Calculated properties

B1 Cu2 La1 Zn2 (P4/mmm); MACE-MPA-0 (machine-learned potential); lowest Γ-point phonon frequency excluding acoustic modes (imaginary reported as negative) -43.80 cm⁻¹